{"compound": "MgZnO2 (Pmc21) with W on 6.25% of the Mg sites (1.3×10²¹ cm⁻³)", "system": "ordered alloy, periodic array of neutral dopants, at the undoped r2SCAN lattice, third-lowest competing form, site symmetry m", "method": "r²SCAN", "remark": "not checked against measurements", "energy relative to the preferred form with site symmetry m [eV]": 0.19, "mean NN distance dNN of W [Å]": 2.045, "shortest W nearest-neighbor distance [Å]": 1.875, "maximum nearest-neighbour distance of W [Å]": 2.115, "deviation of the tungsten position from the ideal site [Å]": 0.56, "mag. moment/dopant [μ_B]": 2}
{"compound": "4H-SiC (P63mc) with O on 2.78% of the Si sites (1.3×10²¹ cm⁻³)", "system": "periodic array of neutral dopants, site beside 4 C (hexagonal), at the undoped r2SCAN lattice, fourth-lowest competing form, site symmetry 3m", "method": "r²SCAN", "remark": "not checked against measurements", "energy relative to the preferred form with site symmetry m [eV]": 0.48, "mean NN distance dNN of O [Å]": 1.954, "shortest O nearest-neighbor distance [Å]": 1.841, "maximum nearest-neighbour distance of O [Å]": 2.294, "deviation of the oxygen position from the ideal site [Å]": 0.22}
{"compound": "MgZnO2 (Pmc2₁) with 3.12% Ge on the Zn site, 6.6×10²⁰ Ge atoms/cm³", "system": "ordered alloy, periodic array of neutral dopants, at the undoped r2SCAN lattice, lowest competing form, site symmetry 1", "method": "r²SCAN", "remark": "not checked against measurements", "energy relative to the preferred form with site symmetry m [eV]": 0.08, "mean NN distance dNN of Ge [Å]": 2.141, "shortest Ge nearest-neighbor distance [Å]": 1.945, "maximum nearest-neighbour distance of Ge [Å]": 2.682, "deviation of the germanium position from the ideal site [Å]": 0.13}